{"compound": "CrAu₆In", "space_group": "P4/mmm, no. 123", "system": "ferromagnetic", "method": "DFT-PBEsol", "formation energy [eV per atom]": 0.00}
{"compound": "K₂InGaTe₄", "space_group": "C2, no. 5", "method": "AM05", "remark": "doubtful: it includes the strain energy of another functional's geometry", "formation energy [eV per atom]": -0.68}
{"compound": "Ca2Pt2Al", "space_group": "Immm", "method": "PET-OMat-S (machine-learned potential)", "formation energy [eV per atom]": -0.99}
{"compound": "Ag₂CuAlS₄", "space_group": "I4̄, no. 82", "method": "DFT (r2SCAN)", "formation energy [eV per atom]": -0.48}
{"compound": "MgGeO₃ (magnesium metagermanate)", "space_group": "R3, no. 146", "system": "R3 ordering, 88% unlike pairs", "method": "DFT (r2SCAN)", "formation energy [eV per atom]": -2.32, "measured": "MgGeO3 (phase not stated): formation enthalpy = -1208.3 kJ/mol (298 K)"}
{"compound": "Fe5Co4Mn", "space_group": "P4/mmm", "method": "MACE-MPA-0 (machine-learned potential)", "formation energy [eV per atom]": -0.02}
{"compound": "Ge₆Si₅C₅", "space_group": "Cm, no. 8", "method": "OFR2", "remark": "doubtful: it includes the strain energy of another functional's geometry", "formation energy [eV per atom]": 0.48}
{"compound": "C₂H₄As₄", "space_group": "Cc, no. 9", "method": "PET-MAD-S 1.6+D3(BJ) (machine-learned potential)", "formation energy [eV per atom]": 0.10}